Computed values

We ran r2SCAN on W₅N₆(112̄4) [No. 193] and found that its WF is 4.25 eV. When RbAg₇Ta₄Nb₄O₂₄ [No. 107] is calculated with HSE06, the mean atomic volume is 12.6 Å³/atom. When Ga₁₆Ge₇CS₈(100) [No. 82] is calculated with r2SCAN, the surface formation energy is 0.69 J/m². When Cu₂ZnSiSeS₃ [No. 1] is calculated with HSE06, the calculated minimum direct band gap is 2.68 eV and the calculated Eg^SOC is 2.67 eV. When Ag₂CdGeTe₂Se₂ [No. 5] is calculated with HSE06, the calculated minimum direct band gap is 0.96 eV. We ran r2SCAN+rVV10 on BaSn2 [P-3m1] and found that its formation energy is -0.73 eV atom⁻¹. We ran r2SCAN on TbNiAl [No. 189] and found that its theoretical density is 7.53 g/cm3, its decomposition energy (negative if stable) is 6 meV atom⁻¹ and its N(EF) is 0.76 per eV per atom. We ran RPBE on In₅Bi₂Te(110) [No. 140] (remark: on (110), nearest to In) and found that its DFT-RPBE CO₂ dissociation barrier starting from the gas-phase molecule is 2.065 eV and its DFT-RPBE transition state energy for dissociative chemisorption of CO₂ is 2.07 eV. When the (001) surface of Cu2ZnSiTeSe3 [Cm] is calculated with r2SCAN+rVV10, the surface formation energy is 0.52 J/m². We ran r2SCAN on the (100) facet of massicot (lead monoxide) (remark: on (100), nearest to O and Pb) and found that its activation barrier Ea for dissociative adsorption of H₂(g) calculated with the r2SCAN functional is 1.301 eV, its r²SCAN co-adsorption energy of adjacent H₂ fragments is 1.30 eV and its ETS for H₂ dissociation in r2SCAN is 1.30 eV. We ran r2SCAN on the (110) surface of Zn4Si2O7(OH)2·H2O [Imm2] and found that its surface formation energy is 0.55 J/m². When Hf₂Ge(112) [No. 140] is calculated with r2SCAN, the Ead (intact H₂O, r2SCAN) is -1.23 eV. We ran r2SCAN on Zn₂GeSe₄ [No. 121] and found that its hydrogenic donor ionization energy ED is 36.5 meV, its effective Bohr radius of a hydrogenic donor is 20.7 angstrom and its effective static dielectric constant seen by a point charge is 9.5. When Au₂TlSb₂ [No. 12] is calculated with r2SCAN+rVV10, the shear modulus μ is 21 GPa and the Young's modulus E is 55 GPa. We ran r2SCAN on ZnZrNb2O8 [P2] and found that its theoretical density is 5.59 g/cm3, its decomposition energy (negative if stable) is 34 meV atom⁻¹ and its cohesive energy per atom is 6.45 eV atom⁻¹. When Ti₂PbC MAX phase is calculated with r2SCAN, the shear modulus μ is 81 GPa and the Young's modulus E is 200 GPa. We ran r2SCAN on LaMgSi [I4/mmm] and found that its formation energy is -0.58 eV atom⁻¹. We ran r2SCAN on Y3Ni4P4 [Immm] and found that its formation energy is -1.23 eV atom⁻¹. We ran r2SCAN on TiRu₇O₁₆(010) [No. 71] and found that its WF is 5.69 eV. We ran r2SCAN on LaRh₂In₂ [No. 129] and found that its net magnetization is 0.00 μB per atom. When the (11-1) surface of wolframite-type MnMoO4 [P2/c] is calculated with r2SCAN+U+rVV10, the surface formation energy is 0.90 J/m². We ran G₀W₀@r2SCAN (with r2SCAN's spin-orbit coupling added) on tristrontium aluminate [No. 139] and found that its calculated difference between the direct and fundamental band gaps (G0W0+SOC) is 0.16 eV. In experiments on Sb (R-3m), the density is 6.69 g/cm³ (grey) and the cohesive energy is 63 kcal/mol, or 2.73 eV per atom (sublimation enthalpy at 298 K). We ran r2SCAN+rVV10 on rhombohedral Sb [R-3m] and found that its theoretical density is 6.60 g/cm3, its cohesive energy per atom is 2.80 eV atom⁻¹ and its N(EF) is 0.074 per eV per atom. When InSn₂Te₃ [No. 164] is calculated with r2SCAN+rVV10, the bulk modulus B is 47 GPa.